Simulation summary

P42/nmc tetragonal HfO2 containing 6.25% strontium and 6.25% tungsten on the metal sites, cell and ions relaxed to zero stress, single Hf28Sr2W2O64 SQS cell by r2SCAN+rVV10 (remark: the tetragonal cell is distorted, and is tetragonal only on average) -> average Bader charge per Sr atom 1.59 e, average Bader charge per Hf atom 2.73 e, average Bader charge per W atom 3.09 e, average Bader charge per O atom -1.34 e